Computed values

Task: estimate the PBEsol result for Au on the Zn site (AuZn) in monoclinic Ir1 Mg2 Zn2 (C2/c) (substituted fraction x = 1/12).
Answer: substitutional energy -0.33 eV

Q: What does r2SCAN+rVV10 give for a neutral Si monovacancy (VSi) (site 1 of 3) in orthorhombic Si3 Ti13 (Pmm2) (Si-rich limit, 32-atom supercell)?
A: The defect formation enthalpy ΔH_f is 4.37 eV.

Task: estimate the r²SCAN result for a (110) slab of tetragonal N1 O1 Zr4 (I41md) (film thickness 10.7 Å).
Answer: average DOS within approximately ±0.2 eV of the Fermi level 0.924 states/eV per atom

Task: estimate the AM05 result for BaIrPdO6 (P312) (remark: doubtful: the moment doesn't fit the electron count, so bands are partly filled on this k-mesh).
Answer: largest atomic spin magnetic moment 1.236 μB

Task: estimate the PET-OMat-S (machine-learned potential) result for Pt on the Rh site (PtRh) in Heusler Rh2CuSn (substituted fraction x = 1/16).
Answer: substitutional energy 0.00 eV

Task: estimate the r²SCAN result for Zr2Ni2GeSb (I-42d).
Answer: a-axis length 5.997 Å, unit-cell parameter c 11.95 Å, ρ_calc 7.640 g/cm^3, nearest-neighbor distance averaged over all atoms 2.557 Å and minimum interatomic distance 2.538 Å

Task: estimate the PET-MAD-S 1.6+D3(BJ) (machine-learned potential) result for a (100) slab of monoclinic Au1 Rb1 S2 Se1 (C2/c) (film thickness 12.1 Å).
Answer: E_surf 0.32 J m⁻²

Task: estimate the HSE06 result for the (110) surface of Tl4InBr5 (I4/m) (22.0 Å film).
Answer: nearest-neighbor distance averaged over all atoms 3.216 Å, height difference between the highest and lowest nuclei in the film 20.80 Å and minimum interatomic distance 3.054 Å

Q: What does PBEsol give for the neutral H interstitial (H(i)) in hexagonal Mg5 Sr1 (P6/mmm) (Mg-rich limit, 72-atom supercell)?
A: The defect formation enthalpy ΔH_f is -0.26 eV.

Task: estimate the r2SCAN+rVV10 result for Ge on the Ni site (GeNi) in orthorhombic Mg1 Ni2 O4 (Cmcm) (substituted fraction x = 1/12).
Answer: average DOS within approximately ±0.4 eV of the Fermi level 0.159 states/eV per atom, DOS spin polarization near E_F 93.58 %, total spin magnetic moment of the cell 12 μB and largest atomic spin magnetic moment 1.324 μB

Q: What does PBEsol give for Zn on the Pt site (ZnPt) (next to 4 Ag and 8 Pt) in tetragonal Ag1 Pt6 Zr1 (P4/mmm) (16.7% Zn substitution)?
A: The average DOS within approximately ±0.4 eV of the Fermi level is 0.414 states/eV per atom.

Q: What does HSE06 give for Sb on the Te site (SbTe) in orthorhombic ordered CdSe0.75Te0.25 (Amm2) (substituted fraction x = 1/4)?
A: The theoretical width of the largest electronic gap close to E_F is 0.423 eV and the theoretical gap between the highest occupied and lowest unoccupied levels is 0.000 eV.